Simulation summary

[ωB97M-V//ωB97X-D3(BJ)] gaseous PH2(OH), name: hydroxyphosphine: P 3p contribution to the hole orbital after ionisation without geometry relaxation = 60 %, P 3s contribution to the hole orbital after ionisation without geometry relaxation = 15 %, O 2p contribution to the hole orbital after ionisation without geometry relaxation = 15 %, H 1s contribution to the hole orbital after ionisation without geometry relaxation = 7 %, RMS radius of the orbital vacated by vertical ionization = 1.5 Å
[ωB97M-V//ωB97X-D3(BJ)] gaseous PMe2(iPr), name: isopropyldimethylphosphine: P 3p contribution to the hole orbital after ionisation without geometry relaxation = 65 %, P 3s contribution to the hole orbital after ionisation without geometry relaxation = 12 %, H 1s contribution to the hole orbital after ionisation without geometry relaxation = 12 %, C 2p contribution to the hole orbital after ionisation without geometry relaxation = 10 %, RMS radius of the orbital vacated by vertical ionization = 1.7 Å
[ωB97M-V//ωB97X-D3(BJ)] gaseous ZrCl4(PMe3), name: tetrachloro(trimethylphosphine)zirconium: P 3p contribution to the hole orbital after ionisation without geometry relaxation = 40 %, Cl 3p contribution to the hole orbital after ionisation without geometry relaxation = 30 %, C 2p contribution to the hole orbital after ionisation without geometry relaxation = 8 %, P 3s contribution to the hole orbital after ionisation without geometry relaxation = 7 %, H 1s contribution to the hole orbital after ionisation without geometry relaxation = 6 %, Zr 4d contribution to the hole orbital after ionisation without geometry relaxation = 5 %
[ωB97M-V//ωB97X-D3(BJ)] gaseous PCl, name: phosphorus monochloride: P 3p contribution to the hole orbital after ionisation without geometry relaxation = 81 %, Cl 3p contribution to the hole orbital after ionisation without geometry relaxation = 18 %, RMS radius of the orbital vacated by vertical ionization = 1.6 Å
[ωB97M-V//ωB97X-D3(BJ)] gaseous P(SiH3)3, name: tris(silyl)phosphine: P 3p contribution to the hole orbital after ionisation without geometry relaxation = 67 %, H 1s contribution to the hole orbital after ionisation without geometry relaxation = 16 %, P 3s contribution to the hole orbital after ionisation without geometry relaxation = 9 %, Si 3p contribution to the hole orbital after ionisation without geometry relaxation = 6 %, RMS radius of the orbital vacated by vertical ionization = 1.9 Å
[ωB97M-V//ωB97X-D3(BJ)] gaseous HfF4(PH3), name: tetrafluoro(phosphine)hafnium: P 3p contribution to the hole orbital after ionisation without geometry relaxation = 58 %, F 2p contribution to the hole orbital after ionisation without geometry relaxation = 21 %, P 3s contribution to the hole orbital after ionisation without geometry relaxation = 9 %, H 1s contribution to the hole orbital after ionisation without geometry relaxation = 7 %, RMS radius of the orbital vacated by vertical ionization = 1.9 Å
[ωB97M-V//ωB97X-D3(BJ)] gaseous P(NH2), name: amidophosphorus (remark: a ground state's spin is unsure): P 3p contribution to the hole orbital after ionisation without geometry relaxation = 74 %, N 2p contribution to the hole orbital after ionisation without geometry relaxation = 24 %, RMS radius of the orbital vacated by vertical ionization = 1.6 Å
[ωB97M-V//ωB97X-D3(BJ)] gaseous ZrF4(PMe3), name: tetrafluoro(trimethylphosphine)zirconium: P 3p contribution to the hole orbital after ionisation without geometry relaxation = 53 %, C 2p contribution to the hole orbital after ionisation without geometry relaxation = 11 %, H 1s contribution to the hole orbital after ionisation without geometry relaxation = 10 %, F 2p contribution to the hole orbital after ionisation without geometry relaxation = 9 %, P 3s contribution to the hole orbital after ionisation without geometry relaxation = 7 %, Zr 4d contribution to the hole orbital after ionisation without geometry relaxation = 4 %
[ωB97M-V//ωB97X-D3(BJ)] gaseous PH2Et, name: ethylphosphine: P 3p contribution to the hole orbital after ionisation without geometry relaxation = 70 %, P 3s contribution to the hole orbital after ionisation without geometry relaxation = 12 %, C 2p contribution to the hole orbital after ionisation without geometry relaxation = 10 %, H 1s contribution to the hole orbital after ionisation without geometry relaxation = 6 %, RMS radius of the orbital vacated by vertical ionization = 1.6 Å